Computed values

HSE06 run on tetragonal SrRuO4 (I41/a, #88), (1 0 1) slab, terminated by Sr over O, from the bulk band edges finished: ionization energy = 5.30 eV
r2SCAN run on orthorhombic NaIO2F2 (Cmcm, #63), (1 1 0) slab, terminated by a half layer of Na over F, from the bulk band edges finished: electron affinity = 2.23 eV
r2SCAN run on SrIrIn4 (Pmma), (101) surface, ending in Sr over In finished: work function = 3.21 eV
r²SCAN with HSE06 band edges run on rhombohedral KScO2 (R-3m, #166), V_K (remark: further charges may be stable) finished: unpaired electrons (charge 0) = 1, unpaired electrons (charge -1) = 0.00
r²SCAN on a learned potential's paths run on kotulskite (PdTe) (P63/mmc), Pd migration by the vacancy mechanism, path: the easiest that leads in all three directions finished: migration barrier in all three directions = 0.90 eV
HSE06 run on orthorhombic potassium pentachlorooxomolybdate(V) (Pnma, #62), (0 1 1) slab, terminated by KCl over Cl and OCl, from the bulk band edges finished: ionization energy = 6.92 eV
r²SCAN with HSE06 band edges run on monoclinic KSi2P3 (C2/c, #15), Al_Si, Wyck. 8f, x/a = 0.25, y/b = 0.19, z/c = 0.75 finished: transition level above valence band (0/-1) = 0.22 eV, transition level below conduction band (0/-1) = 1.46 eV
r²SCAN with HSE06 band edges run on MgBeSe2 (I-42d), interstitial Se (remark: further charges may be stable) finished: unpaired electrons (charge +2) = 0.00, unpaired electrons (charge 0) = 0.00, unpaired electrons (charge -1) = 1, unpaired electrons (charge -2) = 0.00
r²SCAN with HSE06 band edges run on hexagonal yttrium indate (P63cm, #185), V_O, 6c (0.31, 0, 0.1) (remark: further charges may be stable) finished: unpaired electrons (charge +2) = 0.00, unpaired electrons (charge +1) = 1, unpaired electrons (charge 0) = 0.00
r²SCAN with HSE06 band edges run on InPS4 (I-4), Mg on In's site finished: unpaired electrons (charge +1) = 0.00, unpaired electrons (charge 0) = 1, unpaired electrons (charge -1) = 0.00
DD-RSH-CAM run on rhombohedral GaAl7O12 (R-3, #148), Si_Al, 6c (0, 0, 0.35) (remark: further charges may be stable) finished: transition level above valence band (+1/-1) = 8.24 eV, transition level below conduction band (+1/-1) = 1.15 eV
r²SCAN+rVV10 run on orthorhombic BaYAuTeSe2 (Cmcm, #63), (1 3 0) slab, terminated by Au over Ba finished: tensile surface stress averaged over directions = 0.6 N/m
r2SCAN run on NASICON-type BaZr4(PO4)6, small electron polaron finished: trapping energy = 0.93 eV, level below conduction band = 2.07 eV, distortion energy = 1.14 eV
RPA+ on r²SCAN's orbitals run on Si, Cu migration by the interstitial mechanism, diamond-cubic, charge +1 finished: migration barrier (in all three dimensions) = 0.12 eV
r²SCAN+U run on mullite-type YMn2O5, neutral V_Y, yttrium chemical potential at its upper limit finished: change of net moment = 3 μB
DD-RSH-CAM run on rhombohedral Na4CdU3N8 (R-3m, #166), Eu_Na, position 3a, x/a = 0, y/b = 0, z/c = 0 (remark: further charges may be stable) finished: transition level above valence band (+2/0) = 1.94 eV, transition level below conduction band (+2/0) = 0.84 eV
r²SCAN+rVV10 run on chalcopyrite cadmium germanium diarsenide (I-42d, #122), self-trapped hole polaron (remark: no self-trapped carrier was found) finished: trapping energy = 0.00 eV
r²SCAN with HSE06 band edges run on tetragonal lanthanum oxide fluoride, Co_La finished: emission width at 300 K (electron capture at charge 0) = 0.67 eV
r²SCAN+rVV10 with HSE06 band edges run on monoclinic Ag2HgSnTe2S2 (C2, #5), V_Hg, in the growth environment that most promotes this defect finished: formation energy with Fermi level at valence band top (charge 0) = 0.96 eV, formation energy with Fermi level at valence band top (charge -1) = 1.70 eV, formation energy with Fermi level at valence band top (charge -2) = 2.01 eV
r2SCAN run on η2-CuAl (C2/m, #12), (0 1 0) slab, terminated by CuAl over CuAl finished: outer atoms move out from slab middle (Cu) = 0.00 Å
HSE06 run on orthorhombic germanium(II) fluoride (Pnma, #62), (1 2 0) slab, terminated by F over Ge, from the bulk band edges finished: electron affinity = 2.43 eV
r2SCAN run on tetragonal LaRh2Ge2 (I4/mmm, #139), isolated Fe impurity (remark: it replaces Rh) finished: heat of solution at saturation = 0.32 eV, change of volume = -0.2 Å³ per solute atom, solute moment = 2.4 μB
r2SCAN run on elemental rhodium, isolated Co impurity (remark: it replaces Rh) finished: heat of solution from its element = 0.21 eV, heat of solution at saturation = 0.27 eV, change of volume = -1.9 Å³ per solute atom, solute moment = 2.2 μB
r2SCAN run on tetragonal Ca3SnS4 (P4/mmm, #123), (0 0 1) slab, terminated by CaS over CaS and CaS, from the bulk band edges finished: electron affinity = 2.38 eV
r²SCAN with HSE06 band edges run on spinel Y2MgS4 (Fd-3m), interstitial Mg (remark: further charges may be stable) finished: transition level above valence band (+2/+1) = 2.69 eV, transition level below conduction band (+2/+1) = 0.09 eV
r²SCAN+rVV10 run on Cu2HgSnTe2.5S1.5 (I-42m), random alloy finished: mixing energy = 28.6 meV/atom, interaction parameter = 0.244 eV per shared site, density = 6.45 g/cm³, volume above Vegard's law = -0.1 %
r2SCAN run on monoclinic SrZn2F6 (C2/m, #12), (0 1 0) slab, terminated by SrZn2F6 over SrZn2F6 finished: outer atoms move out from slab middle (Sr) = -0.18 Å, outer atoms move out from slab middle (Zn) = -0.08 Å
r2SCAN run on Ba2Mg3F10 (C2/m), Ba and Mg on each other's sites, charge: 0 (remark: ends as another defect, in which an exchanged atom lies far from the site that it was given) finished: energy to exchange two nearby atoms = 2.80 eV
r²SCAN+rVV10 run on CaV2O2F8 (C2/m) finished: exfoliation energy = 11.9 meV/Å², exfoliation energy = 24 meV/atom, layer ionisation energy = 10.18 eV, layer electron affinity = 6.37 eV, layer thickness between outermost nuclei = 6.24 Å
r²SCAN+rVV10 with HSE06 band edges run on spinel Er2MgSe4, Er_i (remark: further charges may be stable; 4f levels left out) finished: transition level above valence band (+3/+2) = 1.62 eV, transition level below conduction band (+3/+2) = 0.56 eV, transition level above valence band (+2/+1) = 2.07 eV, transition level below conduction band (+2/+1) = 0.12 eV, transition level above valence band (+1/0) = 2.15 eV, transition level below conduction band (+1/0) = 0.03 eV
r²SCAN+rVV10 with HSE06 band edges run on rhombohedral K3Au3Sb2 (R-3m, #166), K_i finished: transition level above valence band (+1/0) = 1.38 eV, transition level below conduction band (+1/0) = 0.01 eV
r2SCAN run on Ca9Sn3O2 (P-3m1), (0001) surface, ending in Ca3Sn over O, Ca3Sn and O, from the bulk band edges finished: electron affinity = 3.36 eV